Compound  System  Method  Remark  Result
a-SiO2 functionalized with OH at 4.1 groups/nm²  Cl atom (bonded to Ga; one of 3 alike) of intact adsorbed GaCl3, θ = 0.69 nm⁻²  r²SCAN ΔSCF on r²SCAN+rVV10 geometries  its lab check passed, but had no case like this; one small patch, and a learned potential made the glass; the surface is metastable, as it has a lower form  Cl 2p3/2 core ionization energy (relative to the vacuum level of the surface with no adsorbate, calibrated using one experimental peak) 204.68 eV
clean RuAl(110)  Cl atom (in Cl3Nb; bonded to Nb; Cl-Nb 2.31 Å) of reacted NbCl5 (split into Cl3Nb (on Al and Ru) and 2 × Cl (on Al and Ru)), θ = 1.00 nm⁻²  RPBE ΔSCF on r²SCAN+rVV10 geometries  its lab check passed, but had no case like this; other products may be lower  binding energy of the Cl 2p3/2 photoemission line (zero at the Fermi level, calibrated using one measured line) 198.34 eV
OH-covered 4H-SiC (0001) face (one OH per topmost silicon atom)  Cl atom (bonded to Al; accepting an H bond from O) of intact adsorbed AlMe2Cl, θ = 1.02 nm⁻²  HSE06 ΔSCF on r²SCAN+rVV10 geometries  its lab check passed, but had no case like this; an idealized termination  Cl 2p3/2 core ionization energy (relative to the vacuum level of the surface with no adsorbate, calibrated using one experimental peak) 203.20 eV
bare Rh(111)  Cl atom (in ClIn; bonded to In) of reacted InCl3 (split into ClIn (on Rh) and 2 × Cl (on Rh)), coverage 1.01 per nm²  PBEsol ΔSCF on r²SCAN+rVV10 geometries  its lab check passed, but had no case like this; other products may be lower; a charge-transfer final state, so the main line may lie higher  binding energy of the Cl 2p3/2 photoemission line (zero at the Fermi level, calibrated using one measured line) 198.00 eV
bare (010) surface of NiSi (space group Pnma, b < a and b < c)  Cl atom (bonded to Si of the surface; Cl-surface Si 2.18 Å) of reacted GeCl4 (split into Cl3Ge (on Ni and Si) and Cl (on Si)), θ = 0.89 nm⁻²  PBEsol ΔSCF on r²SCAN+rVV10 geometries  its lab check passed, but had no case like this; the thin slab distorts; the surface is metastable, as it has a lower form; other products may be lower  binding energy of the Cl 2p3/2 photoemission line (zero at the Fermi level, calibrated using one measured line) 199.06 eV
pristine anatase TiO2(101)  Cl atom (in ClMoO2; bonded to Mo, and to Ti of the surface) of the adsorbed product of the step MoO2Cl2 → MoO2Cl* + Cl*, θ = 0.86 nm⁻²  r²SCAN ΔSCF on r²SCAN+rVV10 geometries  its lab check passed, but had no case like this; the product may have lower forms  Cl 2p3/2 core ionization energy (relative to the vacuum level of the surface with no adsorbate, calibrated using one experimental peak) 205.14 eV
hydroxylated (-111) face of monoclinic-phase HfO2 bearing 2.3 terminal and 2.3 bridging OH groups per square nanometer  Cl atom (in C3H7Cl2Si; bonded to Si, and to Hf of the surface; one of 2 alike) of the adsorbed product of the step O-H* + Si(nPr)Cl3 → O-Si(nPr)Cl2* + HCl, θ = 0.76 nm⁻²  r²SCAN ΔSCF on r²SCAN+rVV10 geometries  its lab check passed, but had no case like this; the product may have lower forms  Cl 2p3/2 core ionization energy (relative to the vacuum level of the surface with no adsorbate, calibrated using one experimental peak) 204.00 eV
TiSi2(001) (Strukturbericht C54, clean surface)  Cl atom (bonded to Ti of the surface) of reacted SiCl4 (split into Cl3Si (on Si and Ti) and Cl (on Ti)), θ = 0.64 nm⁻²  RPBE ΔSCF on r²SCAN+rVV10 geometries  its lab check passed, but had no case like this; the thin slab distorts; the surface is metastable, as it has a lower form; other products may be lower  binding energy of the Cl 2p3/2 photoemission line (zero at the Fermi level, calibrated using one measured line) 198.09 eV